DFT results

At the HSE06 hybrid DFT level, LiRh2In [Fm-3m] (remark: without LO-TO splitting) shows a maximum zone-center phonon frequency (no LO-TO splitting) of 382 cm^-1.
According to r2SCAN0, S6Te2Zr [C2/m] has a theoretical minimum direct energy gap of 2.179 eV.
According to r2SCAN meta-GGA, Zn2SnGeAs4 [I-4] has a directionally averaged hole effective mass (harmonic mean) of 0.081 m0.
According to r2SCAN+rVV10, CoPdNi4 [Cmmm] (+2.25% biaxial strain in the (001) plane) has a total magnetic moment per atom of 0.89 μB/atom.
According to HSE06+BSE, MgAl2HfO6 (magnesium aluminum hafnium oxide) [R3] (same cell size and shape as MgSc2HfO6) has an index of refraction n at a wavelength of 589 nm accounting for electron-hole attraction of 2.018.
At the r2SCAN meta-GGA level, MgCd2HgS4 (magnesium cadmium mercury sulfide) [Pm] (+1.2% [001] uniaxial strain) shows a cell length a of 6.705 angstrom, a lattice constant b of 4.118 angstrom, a length of lattice vector c of 7.222 angstrom, a ρ_calc of 4.813 g/cm³, a mean nearest-neighbor separation of 2.502 angstrom and a shortest Mg nearest-neighbour distance of 2.453 angstrom.
According to r2SCAN+D3(BJ), baddeleyite-type TiO2 [P21/c] has a static dielectric constant ε_0 of 26.3. Experiment gives TiO2 (rutile, P42/mnm) a static permittivity of 96.
At the DFT (PBEsol) level, GaO2STi4 [P-6m2] (remark: without LO-TO splitting) shows a maximum zone-center phonon frequency (no LO-TO splitting) of 465 cm^-1.
At the r2SCAN meta-GGA level, Ge3SiTiW [Cm] shows a cell volume per atom of 15.0 Å^3/atom.
According to r2SCAN meta-GGA, TaNi2Si3 (tantalum nickel silicide) [P-4m2] has a density of states N(E) averaged over approximately E_F ± 0.2 eV of 0.456 states/eV per atom.
At the r2SCAN+D3(BJ) level, Ba2V2O7 (barium vanadium oxide) [C2/m] shows a directionally averaged hole effective mass (harmonic mean) of 2.784 m0 and a Γ-point frequency of the computational cell's topmost phonon branch of 913.4 cm^-1.
At the r2SCAN meta-GGA level, MgSc2HfO6 (magnesium scandium hafnium oxide) [R3] (remark: doubtful) shows a directionally averaged hole effective mass (harmonic mean) of 5.603 m0.
According to PET-OMat-S+D3(BJ) (machine-learned potential), VSbO5 [P4/nmm] has a bulk modulus B_0 of 56 GPa.
According to r2SCAN meta-GGA, the Ta-Pt compound TaPt2 [Cmcm] has a density of states N(E) averaged over approximately E_F ± 0.2 eV of 0.345 states/eV per atom, a free-carrier plasma energy averaged over all directions of 4.353 eV and a ρ_0λ averaged over transport directions of 15.82 10⁻¹⁶ Ω m².
At the r2SCAN meta-GGA level, ThO2 [Fm-3m] (-0.75% uniaxial strain along [111]) shows a theoretical energy gap of 4.91 eV. Experimentally, unstrained ThO2 (Fm-3m) has a band gap of 5.5 eV (approximate).
According to DFT (PBEsol), LuNbN2 (lutetium niobium nitride) [P6_3/mmc] has a heat of formation of -1.70 eV atom⁻¹.
At the HSE06 hybrid DFT level, In4GaN3As2 [R3m] shows a theoretical energy gap of 0.00 eV.
According to OFR2, scheelite-type O4VY has a heat of formation of -3.14 eV atom⁻¹.
At the HSE06 hybrid DFT level, Al3AsP2 [I-4m2] ((001)-plane biaxial strain: +1.5%, cell clamped out of plane) shows a theoretical energy gap of 2.19 eV.
At the DFT-LDA level, the Mg-Pt-Al compound MgPt6Al [P4/mmm] shows a cell volume per atom of 14.5 Å^3/atom.
At the PET-MAD-S 1.6 (machine-learned potential) level, LaRuRhAs2 (lanthanum ruthenium rhodium arsenide) [I-4m2] shows a heat of formation of -0.96 eV atom⁻¹.
According to HSEsol, Ag2KPSe4 [I-42m] (same cell size and shape as KAg2PS4) has a theoretical energy gap of 1.67 eV.
At the r2SCAN+D3(BJ)-ATM level, I3OTa [C2/m] (remark: doubtful: it includes the strain energy of another functional's geometry) shows a heat of formation of -1.47 eV atom⁻¹.
At the DFT (PBEsol) level, the Y-Ir-In compound Y2Ir2In [Immm] shows a Debye temperature from elastic constants of 236.8 K.
At the DFT (PBEsol) level, Al4As2NSb [I-4] shows a min. optical phonon freq. at Γ (imag. as negative) of 95.02 cm^-1.
According to MS-PBEl, Zr2MgAl [Cmmm] (remark: doubtful) has an average Fermi velocity of 3.112 10⁵ m/s.
According to DFT (PBEsol), Pb3MgSe4 (lead magnesium selenide) [R-3m] has a min. optical phonon freq. at Γ (imag. as negative) of 40.65 cm^-1, a lattice thermal conductivity at 300 K, averaged over x, y and z of 1.052 W/m·K and a Tr(κ_L)/3 at 300 K with zero isotopic mass variance of 1.054 W/m·K.
According to r2SCAN meta-GGA, the Y-Sc-Au-Ag compound YScAuAg [F-43m] has a density of states N(E) averaged over approximately E_F ± 0.2 eV of 0.633 states/eV per atom, an average Fermi velocity of 4.671 10⁵ m/s, a free-carrier plasma energy averaged over all directions of 4.385 eV and a ρ_0λ averaged over transport directions of 13.76 10⁻¹⁶ Ω m².
At the DFT (PBEsol) level, the Y-Ni-Al compound YNi4Al [Cmmm] shows a Debye temperature from elastic constants of 449.4 K. In experiments on YNi4Al (Haucke compound, P6/mmm), the Debye temperature is 449.4 K (polycrystal, calorimetric, low-temperature calorimetry).
At the PET-MAD-S 1.6 (machine-learned potential) level, Hg3Zn2S5 [Imm2] (remark: without LO-TO splitting) shows a maximum zone-center phonon frequency (no LO-TO splitting) of 307 cm^-1.
According to MACE-MPA-0 (machine-learned potential), the V-In compound V3In [Pm-3n] (remark: without LO-TO splitting) has a maximum zone-center phonon frequency (no LO-TO splitting) of 190 cm^-1.
At the GAM level, ScInAl2N4 [R3m] (+1.5% biaxial strain in the (0001) plane, other dimensions held) shows a theoretical minimum direct energy gap of 1.920 eV.